Simulation summary

hydrogenated amorphous silicon (a-Si:H) containing 10% hydrogen (H12Si108 supercell), reaction Si-H + NH3 → Si-NH2 + H2 of one molecule with one Si-H bond, at one 1.5 Å bond picked for a low transition state, with the attacked Si bonded to H at 1.50, Si at 2.32, Si at 2.36 and Si at 2.37 Å, and the leaving H to 1 Si, with the molecule beside it, before it reacts
functional: r2SCAN+rVV10
remark: a learned potential made the glass
distance from the attacked Si to the leaving H: 1.49 Å
distance from the attacked Si to the molecule's N: 4.03 Å
distance from the molecule's N to the transferred H: 1.02 Å
distance from the leaving H to the transferred H: 2.36 Å